DFT results

amorphous indium zinc oxide with an atomic In:Zn ratio of 1:3, Zn atom (with a share of the trapped electrons; neighbours O at 1.94, 2.03 and 2.13 Å; nearest metal Zn at 2.40 Å; 3.83 Å from the defect) at an O vacancy holding one H (charge -1; as H on metal; the missing O was bonded to 2 In and 2 Zn; nearest metals Zn at 1.8 Å, In at 2.0 Å, In at 2.3 Å, Zn at 2.4 Å and Zn at 3.3 Å) | HSE06 on r²SCAN geometries (remark: such values missed their lab check; a learned potential made the glass; it may ionize in a larger cell; metals trap two of the electrons, and in HSE06 such forms are almost never as stable as charge +1) | ⁶⁷Zn C_Q 17.4 MHz | asymmetry parameter η of the electric field gradient tensor 0.32
amorphous In-Ga-Zn-O (In:Ga:Zn = 1:1:2), Zn atom (bonded to 4 O; to 5 O without the defect; 2.24 Å from the defect) at an O vacancy (charge 0; the missing O was bonded to 1 Ga and 3 Zn; nearest metals Ga at 1.4 Å, Zn at 1.7 Å, Zn at 2.0 Å, Zn at 2.2 Å and In at 2.9 Å) | LAK on r²SCAN geometries (remark: such values missed their lab check; a learned potential made the glass) | ⁶⁷Zn C_Q -16.9 MHz